Computed values

Q: What does r²SCAN give for SrSnF₆ (R3̄)?
A: The magnetization M is 0.00 μB/atom.